## Al [Fm-3m, #225], indium as a solute on the (111) face, (332) vicinal, no reconstruction, step B (close-packed, triangular microfacet), 13.1 Å terraces, 1 In/8.5 Å of step, vs. first-layer In_Al at mid-terrace
DFT-PBEsol results
remark: not checked against measurements
site energy for substitution of a step-edge Al atom: -0.27 eV
site energy of the solute embedded in the lower terrace in place of a top-layer aluminum atom at the step foot: 0.33 eV
energy of the adatom site at the step, with the extra Al atom at its bulk chemical potential: -0.22 eV
terrace adatom site energy E_site (bulk reference for the extra host Al atom): 0.29 eV

## vacancy on the Si site near the Al2O3-on-4H-SiC(0001) interface, in 4H-SiC, 1.4 Å from C-face Al2O3/4H-SiC(000-1) interface 2, site coordinated by 4 C
DFT-HSE06 results
remark: one site in one model; a metastable level; the defect moves or rebonds away from this site; includes a wider rearrangement of the stack; not converged with the cell's size; this method missed its lab check; includes rebonding
vertical transition level for charge +2 to +1 above the VBM of 4H-SiC: 2.20 eV
vertical transition level for charge +1 to +2 above the VBM of 4H-SiC: 0.95 eV
reorganisation energy released in charge state +2 after vertical charge transition from +1: 2.06 eV
configuration coordinate displacement ΔQ for the +2/+1 transition: 12.1 amu^½ Å

## a-InGaZnO (In:Ga:Zn = 3:1:1), O atom (neighbours Ga at 1.90 Å (which has 4 O), In at 2.08 Å (5 O), In at 2.19 Å (6 O); 2.47 Å from the defect) at interstitial H (charge -1; as H on metal; nearest metals Zn at 1.6 Å, Ga at 1.8 Å, In at 3.1 Å, In at 3.3 Å and In at 3.3 Å)
LAK ΔSCF on r2SCAN geometries results
remark: not checked against measurements; a learned potential made the glass; usually not the lowest form at this charge; without the cell's charged background, about 0.2 eV higher per unit of positive charge
O 1s BE shift vs. mean O BE of the defect-free film: -0.63 eV

## amorphous Ga-Zn mixed oxide with a molar Ga-to-Zn ratio of 5:1, O atom (bonded to 3 Ga; 2.73 Å from the defect) at an O vacancy with one H 2.0 Å away (charge -1; as H on metal; the missing O was bonded to 3 Ga; the metals nearest to the vacant site are Ga at 1.2 Å, Ga at 1.5 Å, Ga at 2.9 Å, Ga at 3.3 Å and Ga at 3.5 Å)
DFT-r2SCAN results
remark: such values missed their lab check; a learned potential made the glass; metals trap two of the electrons; includes a lasting rearrangement of the glass
electric quadrupole coupling constant C_Q of the O-17 nucleus: 5.94 MHz
η_Q: 0.27

## alpha-quartz SiO2 [P3221], B on Si's site next to interstitial Cu, net spin 0 μB at charge 0 and 1 μB at charge -1
DD-r2SCAN results
remark: one charge is never the lowest (negative U); from an extrapolated curve; such barriers missed their lab check, and real ones can be far lower
classical thermal barrier for electron capture from the 1D configuration-coordinate model, starting charge state 0: 0.14 eV
ΔE_b for e⁻ capture (Marcus), initial charge state 0: 0.17 eV

## Si nitride Si-N bond cleavage by HF2⁻ (Si(NH2)2(OH)-NHSiH3 cluster, aqueous phase), 2 additional explicit water molecules, 1 M etchant, associative mechanism
DLPNO-CCSD(T)/CBS//B3LYP-D4 plus ωB97M-V/SMD solvation results
remark: this method missed its lab check
G_rel of the reactant complex (RC) at 25 °C, with the infinitely separated reactants set to zero: 23.0 kJ mol⁻¹
G(TS1) − G(separated reactants) for Si–F formation at 25 °C: 49.8 kJ mol⁻¹
Gibbs free energy of the first intermediate (adduct) relative to the separated reactants at 25 °C: -29.9 kJ mol⁻¹
Gibbs free energy change ΔG on going from the separated reactants to the second TS (Si–F bond formation) at 25 °C: 39.6 kJ mol⁻¹
free energy of intermediate 2 (an adduct) with respect to the isolated reactants at 25 °C: 13.2 kJ mol⁻¹
Gibbs free energy of TS3 (H transfer) relative to the separated reactants at 25 °C: 35.3 kJ mol⁻¹

## O-deficient, C-doped monoclinic ZrO2 (P21/c), 1.56% of anion sites holding C and 1.56% of O sites empty for charge neutrality, fully relaxed Zr32CO62 supercell
DFT-HSE06 results
remark: not checked against measurements
calculated E_gap (counting any defect levels): 3.57 eV

## TaN [P-6m2], WC-type structure, in tension along [2-1-13], other stresses relaxed
DFT-r2SCAN results
tensile modulus at low strain: 616 GPa

## germanium (100)-(2×1) with a single hydrogen on each dimer atom, after 4.7 H per nm² are replaced by chlorine, removal of one surface atom as GeCl(g), 1.28 nm² slab cell
rev-vdW-DF2//r2SCAN+rVV10 results
remark: not checked against measurements; an upper bound
removal energy of the most easily removed site found, with surface species providing any ligands: 3.99 eV

## the product complex of the gas-phase ligand exchange PtCl2(CO)2 + In(CH3)3 → Pt(CH3)Cl(CO)2 + In(CH3)2Cl, singlet
r2SCAN-D4//ωB97X-D3(BJ) results
remark: not checked against measurements
298 K enthalpy referenced to the isolated reactants: -158.9 kJ mol⁻¹

## CH3OH(a) → CH3O(a) + H(a) on Rh(211) precovered with 1.7 hexafluoroacetylacetonato ligands/nm², 1.78 nm² cell, hfac: hexafluoroacetylacetonate
rev-vdW-DF2 results
remark: not checked against measurements; the layer has a lower arrangement that the search missed; the search may have missed a lower arrangement of the layer
energy change of the surface reaction, each species adsorbed on its own: -0.14 eV

## 4H-SiC [P63mc], interstitial Mo, 4H polytype, charge +1, spin 1/2, about C3v symmetry, nucleus: Si with 4 C at 1.78 to 2.06 Å and 1 Mo at 2.19 Å, 2.19 Å from the atom with the most spin, mean of 3 alike
DFT-HSE06 results
remark: the isotropic part lacks core polarization
smallest-magnitude principal value of the ²⁹Si hyperfine tensor: 11.6 MHz
²⁹Si principal hyperfine coupling constant (intermediate in magnitude): 15.4 MHz
²⁹Si principal hyperfine coupling constant of largest magnitude: 16.1 MHz

## bare Mo(211), recoil ejection of Mo from the surface, kick along the outward normal to the Mo atom, which has 12 Mo-Mo bonds to the surface and lies 1.05 Å below the highest atom, 0.97 nm² cell at 0 K, one trajectory after a recoil of 9.333 eV
r2SCAN molecular dynamics results
kinetic energy of the molybdenum atom's motion normal to the surface at 13.67 fs into the trajectory: 8.08 eV
kinetic energy of the molybdenum atom's motion normal to the surface at 25.2 fs into the trajectory: 6.91 eV
kinetic energy of the molybdenum atom's motion normal to the surface at 40.13 fs into the trajectory: 6.07 eV
kinetic energy of the molybdenum atom's motion normal to the surface at 53.23 fs into the trajectory: 5.49 eV
kinetic energy of the molybdenum atom's motion normal to the surface at 70.12 fs into the trajectory: 4.48 eV
kinetic energy of the molybdenum atom's motion normal to the surface at 89.11 fs into the trajectory: 3.41 eV

## surface reaction Si3H8(ads) → SiH3SiH2SiH2(ads) + H(ads) on Co/Si-terminated CoSi(100) initially covered with 8.5 Cl adatoms per nm², slab cell with a surface area of 1.17 nm²
optB88-vdW//rev-vdW-DF2 results
remark: the same calculation in rev-vdW-DF2 missed its lab check on clean surfaces' barriers; the surface itself rearranges; the layer rearranges into a higher form than its reference, and a lower one may exist; it binds differently on the clean surface; the clean surface's value is doubtful
change in transition-state energy from the clean surface, with both energies relative to the gas: 3.61 eV

## a Si dangling bond (backed by three O) near the interface of SiO2 on Si0.5Ge0.5(001) strained to Si, 3.6 Å into the amorphous SiO2 from interface 2, total charge 0, reaction: Si-H + HCl → Si-Cl + H2
DFT-r2SCAN results
remark: one path at one site in one model; the products have a lower arrangement; not checked against measurements
E_FS relative to isolated neutral passivated site + HCl(g): -0.57 eV

## bare RuAl(110) following oxygen adsorption, 12.0 × 10¹⁴ cm⁻² O added, 1.00 nm² slab cell
r2SCAN+rVV10 results
remark: a rebuilt layer, which a real surface needn't reach; r2SCAN+rVV10's magnetism here may be an artefact
number of severed backbonds in the slab cell: 67